Calculated properties

| compound | space group | functional | fluorine K-edge XANES linear dichroic signal [Mb] | energy of the first F K-edge peak below the conduction band minimum (BSE) [eV] |
|---|---|---|---|---|
| dithionitronium hexafluoroarsenate | C2/m, #12 | BSE on r²SCAN | 2.671 | 1.6 |
| NSF3 | P63mc | BSE on r²SCAN | 0.868 | 5.7 |
| trifluoramine oxide | P6₃mc, #186 | BSE on r²SCAN | 3.22 | 7.5 |